DFT results

According to r2SCAN, CaIn4Sn in Cmcm has a total DOS at the Fermi energy calculated with SOC of 0.46 per eV per atom.
According to r2SCAN, Fe2Ir6Zn in P4_2/mnm has a total DOS at the Fermi energy calculated with SOC of 0.80 per eV per atom and a SOC-corrected cohesive energy of 5.52 eV/atom.
At the r2SCAN+rVV10 level, RbLiTiTe3 in P2_1/m shows a total DOS at the Fermi energy calculated with SOC of 0.04 per eV per atom.
At the r2SCAN level, Au4In3Ga in P2/c shows a total DOS at the Fermi energy calculated with SOC of 0.32 per eV per atom.
According to r2SCAN, HfFe2P2 in P2_1/m has a total DOS at the Fermi energy calculated with SOC of 0.41 per eV per atom and a SOC-corrected cohesive energy of 5.07 eV/atom.
At the r2SCAN level, Sc5Ir2 in C2/c shows a total DOS at the Fermi energy calculated with SOC of 0.84 per eV per atom and a SOC-corrected cohesive energy of 5.43 eV/atom.
At the r2SCAN+rVV10 level, TaSb3S8 in R-3m shows a total DOS at the Fermi energy calculated with SOC of 0.37 per eV per atom.
According to r2SCAN, Sc3Mg4Au4 in Immm has a total DOS at the Fermi energy calculated with SOC of 0.46 per eV per atom.
At the r2SCAN+rVV10 level, TlMn3S6 in P-3m1 shows a total DOS at the Fermi energy calculated with SOC of 0.29 per eV per atom.
According to r2SCAN, CoIrPt6 in I4/mmm has a total DOS at the Fermi energy calculated with SOC of 0.81 per eV per atom and a SOC-corrected cohesive energy of 5.28 eV/atom.
At the r2SCAN level, Sr2NiCuSn4 in Amm2 shows a total DOS at the Fermi energy calculated with SOC of 0.39 per eV per atom.
According to r2SCAN, La2CoCuAu in Cmcm has a total DOS at the Fermi energy calculated with SOC of 0.80 per eV per atom.
At the r2SCAN level, SrNiIr2Ga4 in R-3m shows a total DOS at the Fermi energy calculated with SOC of 0.43 per eV per atom.
According to r2SCAN+rVV10, Ba3Bi4 in Cmcm has a total DOS at the Fermi energy calculated with SOC of 0.28 per eV per atom.
At the r2SCAN level, Sr2PdPtZn in Imm2 shows a total DOS at the Fermi energy calculated with SOC of 0.46 per eV per atom.
At the r2SCAN+rVV10 level, Ba2SrIr in Cmcm shows a total DOS at the Fermi energy calculated with SOC of 0.65 per eV per atom.
According to r2SCAN+rVV10, Tl2Np2TiSe6 in C2/m has a total DOS at the Fermi energy calculated with SOC of 0.14 per eV per atom.
At the r2SCAN level, Cu2HfGa in Fm-3m shows a total DOS at the Fermi energy calculated with SOC of 0.27 per eV per atom.
At the r2SCAN level, Cr4Rh3Pt in Pmma shows a total DOS at the Fermi energy calculated with SOC of 0.89 per eV per atom and a SOC-corrected cohesive energy of 4.57 eV/atom.
According to r2SCAN+rVV10, Y4SnS2 in Cmcm has a total DOS at the Fermi energy calculated with SOC of 0.71 per eV per atom.
According to r2SCAN, Pd5Pt2Zn in Pbam has a total DOS at the Fermi energy calculated with SOC of 1.14 per eV per atom.
At the r2SCAN level, Cu3Ta8S24 in Pm shows a total DOS at the Fermi energy calculated with SOC of 0.15 per eV per atom and a SOC-corrected cohesive energy of 4.97 eV/atom.
At the r2SCAN level, Sr2PuZrN4 in P2/m shows a total DOS at the Fermi energy calculated with SOC of 0.017 per eV per atom.
At the r2SCAN level, U3Pt4 in R-3 shows a total DOS at the Fermi energy calculated with SOC of 1.41 per eV per atom.
According to r2SCAN, SrIn3Sn in Cmcm has a total DOS at the Fermi energy calculated with SOC of 0.29 per eV per atom.
According to r2SCAN, NiPt in Pmmn has a total DOS at the Fermi energy calculated with SOC of 1.14 per eV per atom and a SOC-corrected cohesive energy of 4.92 eV/atom.
At the r2SCAN level, LaRhSn2 in Cmcm shows a total DOS at the Fermi energy calculated with SOC of 0.35 per eV per atom.
According to r2SCAN, ScZr3Sn2C2 in P3m1 has a total DOS at the Fermi energy calculated with SOC of 0.36 per eV per atom.
According to r2SCAN, AgAu6Al in P4/mmm has a total DOS at the Fermi energy calculated with SOC of 0.31 per eV per atom.
At the r2SCAN level, half-Heusler MgNiSb shows a total DOS at the Fermi energy calculated with SOC of 0.47 per eV per atom.
According to r2SCAN, TiV2Ir5 in Pbam has a total DOS at the Fermi energy calculated with SOC of 0.71 per eV per atom and a SOC-corrected cohesive energy of 6.34 eV/atom.
At the r2SCAN level, BaSr6Ir in C2/c shows a total DOS at the Fermi energy calculated with SOC of 0.70 per eV per atom.